First-principles data

Task: estimate the r2SCAN+rVV10 result for BiInWSe5 (space group C2/m).
Answer: density 6.12 g/cm³, energy above competing phases 361 meV/atom and cohesive energy 3.60 eV/atom